Within harmonic transition-state theory on rev-vdW-DF2, Rh(CH₂CHCHCH₂)(ads) → Rh(ads) + CH₂CHCHCH₂(ads) on Rh(100) (remark: this method missed its lab check on barriers) is found to have a log10 of the forward rate constant in s⁻¹ at 200 °C of 9.5, a log10 of the forward rate constant in s⁻¹ at 300 °C of 10.1, a log10 of the forward rate constant in s⁻¹ at 400 °C of 10.4 and a log10 of the site-normalized backward rate constant in s⁻¹ at unit coverages, 300 °C of 8.8.
A Ga atom (with a share of the trapped electrons; neighbours O at 1.79, 1.97 and 1.99 Å; nearest metal Ga at 2.44 Å; 1.23 Å from the defect) at an O vacancy (charge 0; the missing O was bonded to 2 Ga and 1 Zn; nearest metals Ga at 1.2 Å, Ga at 1.5 Å, Zn at 2.7 Å, Ga at 3.5 Å and Zn at 3.6 Å) in amorphous Ga-Zn-O with Ga:Zn = 2:1 was studied in DFT-r2SCAN (remark: not checked against measurements; a learned potential made the glass; includes a lasting rearrangement of the glass; with the core hole its sign may differ), where its initial-state Ga 1s binding energy relative to the average for gallium in the defect-free film equals 0.07 eV and its defect-induced initial-state shift in the Ga 1s binding energy of the same atom equals 0.14 eV.